DFT results

Calculations on Ba2CuO3 (Immm) with HSE06 hybrid DFT yield a density of states within about 0.4 eV of the Fermi level of 0.104 states/eV per atom and a highest zone-centre vibration of the computed cell of 463.9 cm⁻¹. With r2SCAN+SOC, we obtain for PtZn2Al (P4/mmm) a density of states within about 0.4 eV of the Fermi level of 0.246 states/eV per atom.